First-principles data

- RbAl₃Sn₂As₆ (I4̄m2): r2SCAN+rVV10 mass density 4.49 g/cm³, decomposition energy (negative if stable) 80 meV per atom, energy of cohesion 3.51 eV/atom
- Ag₃VSe₄ (P4̄3m): r2SCAN+rVV10 mass density 5.09 g/cm³, decomposition energy (negative if stable) 66 meV per atom, energy of cohesion 3.49 eV/atom
- HfZrRu₂ (Fm3̄m): r2SCAN meta-GGA mass density 11.47 g/cm³, decomposition energy (negative if stable) 1 meV per atom, energy of cohesion 6.95 eV/atom, electronic DOS g(EF) 0.19 per eV per atom
- PdSb₃₂O₄₇ (P1): r2SCANh mass density 5.72 g/cm³
- Rb₄Hf₂B₇N₇F₁₂ (P3): r2SCAN meta-GGA mass density 3.69 g/cm³, decomposition energy (negative if stable) 33 meV per atom, energy of cohesion 5.87 eV/atom
- K₅LaBi₄Te₁₀ (C2/m): r2SCAN+rVV10 mass density 5.52 g/cm³, decomposition energy (negative if stable) 5 meV per atom, energy of cohesion 3.13 eV/atom
- CaHf₂N₃ (P6₃/mmc): r2SCAN+rVV10 mass density 9.69 g/cm³, decomposition energy (negative if stable) 119 meV per atom, energy of cohesion 6.85 eV/atom, electronic DOS g(EF) 0.25 per eV per atom
- Nb₂WSe₂S₄ (Cm): optB86b-vdW mass density 6.16 g/cm³, decomposition energy (negative if stable) 35 meV per atom, electronic DOS g(EF) 0.64 per eV per atom
- Ti2Ta2Nb3B4C4 (Immm): r2SCAN meta-GGA mass density 8.62 g/cm³, decomposition energy (negative if stable) 26 meV per atom, energy of cohesion 7.51 eV/atom, electronic DOS g(EF) 0.26 per eV per atom
- MgV₂N₃ (Cm): r2SCAN meta-GGA mass density 5.18 g/cm³, decomposition energy (negative if stable) 40 meV per atom, energy of cohesion 5.45 eV/atom
- La3ThNi4 (P3m1): r2SCAN meta-GGA mass density 7.17 g/cm³, decomposition energy (negative if stable) 70 meV per atom, energy of cohesion 4.78 eV/atom, electronic DOS g(EF) 0.96 per eV per atom
- ErPt₅Al₂ (I4/mmm): r2SCAN meta-GGA mass density 15.93 g/cm³, decomposition energy (negative if stable) -47 meV per atom, electronic DOS g(EF) 0.18 per eV per atom
- HfSn2O4 (P42/mbc): r2SCAN+rVV10 mass density 6.73 g/cm³, decomposition energy (negative if stable) 98 meV per atom, energy of cohesion 5.97 eV/atom
- Pb₇GdTh₇CmCl₄₈ (P3): r2SCAN+rVV10 mass density 4.36 g/cm³, decomposition energy (negative if stable) 84 meV per atom, energy of cohesion 4.29 eV/atom
- MgTaN₂ (P6₃/mmc): r2SCAN meta-GGA mass density 9.37 g/cm³, decomposition energy (negative if stable) 68 meV per atom, energy of cohesion 6.11 eV/atom, electronic DOS g(EF) 0.22 per eV per atom
- potassium metaphosphate (KPO₃) (P2₁3): r2SCAN meta-GGA mass density 2.27 g/cm³, decomposition energy (negative if stable) 30 meV per atom, energy of cohesion 4.97 eV/atom [experiment: KPO3 (phase not stated): density = 2.39 g/cm³]
- Ta₂VCdP₂S₂ (R3̄m): r2SCAN meta-GGA mass density 7.54 g/cm³, decomposition energy (negative if stable) 108 meV per atom, energy of cohesion 5.23 eV/atom, electronic DOS g(EF) 0.33 per eV per atom
- K₈Ba₈Nb₈TeS₃₁ (P1): HSEsol mass density 3.37 g/cm³
- tetragonal thallium indium ditelluride: r2SCAN+rVV10 mass density 7.27 g/cm³, decomposition energy (negative if stable) -82 meV per atom, energy of cohesion 2.98 eV/atom
- Zn2Sn2Sb3As (C2): r2SCAN+rVV10 mass density 5.69 g/cm³, decomposition energy (negative if stable) 11 meV per atom, energy of cohesion 2.81 eV/atom
- NiMn₇O₁₆ (P2/m): r2SCAN meta-GGA mass density 5.33 g/cm³, decomposition energy (negative if stable) 22 meV per atom, energy of cohesion 4.88 eV/atom
- K₂ZnNiO₄ (P2/c): r2SCAN meta-GGA mass density 4.65 g/cm³, decomposition energy (negative if stable) 80 meV per atom, energy of cohesion 3.71 eV/atom
- Al3BC (P63/mmc): r2SCAN meta-GGA mass density 2.85 g/cm³, decomposition energy (negative if stable) 8 meV per atom, energy of cohesion 5.11 eV/atom
- Cs₂Cu₂SnS₄ (Fddd): r2SCAN meta-GGA mass density 3.95 g/cm³, decomposition energy (negative if stable) 8 meV per atom, energy of cohesion 3.54 eV/atom
- Np₄Te₅ (I4/m): r2SCAN meta-GGA mass density 8.36 g/cm³, decomposition energy (negative if stable) 10 meV per atom, energy of cohesion 4.59 eV/atom, electronic DOS g(EF) 0.54 per eV per atom
- MnCr₂O₅ (Cmcm): r2SCAN+rVV10 mass density 4.76 g/cm³, decomposition energy (negative if stable) 80 meV per atom, energy of cohesion 5.40 eV/atom
- InHf₄Sn₂N₃ (R3̄m): r2SCAN meta-GGA mass density 11.03 g/cm³, decomposition energy (negative if stable) 48 meV per atom, energy of cohesion 6.10 eV/atom, electronic DOS g(EF) 0.28 per eV per atom
- Ca₂Hf₇O₁₆ (R3̄): r2SCAN meta-GGA mass density 8.64 g/cm³, decomposition energy (negative if stable) 3 meV per atom, energy of cohesion 7.51 eV/atom [experiment: density = 8.346 g/cm³ (powder)]
- Be8Se9 (C2/c): r2SCAN+rVV10 mass density 4.31 g/cm³, decomposition energy (negative if stable) 49 meV per atom, energy of cohesion 4.09 eV/atom
- Na3Nb4O8 (P-6m2): r2SCAN meta-GGA mass density 5.32 g/cm³, decomposition energy (negative if stable) 59 meV per atom, energy of cohesion 5.93 eV/atom, electronic DOS g(EF) 0.15 per eV per atom
- CsCl-type CaPd (Pm-3m): r2SCAN meta-GGA mass density 5.65 g/cm³, decomposition energy (negative if stable) 11 meV per atom, energy of cohesion 3.75 eV/atom, electronic DOS g(EF) 0.33 per eV per atom
- U₃Zr₄P₈ (R3̄m): r2SCAN meta-GGA mass density 6.90 g/cm³, decomposition energy (negative if stable) 56 meV per atom, energy of cohesion 5.77 eV/atom, electronic DOS g(EF) 0.55 per eV per atom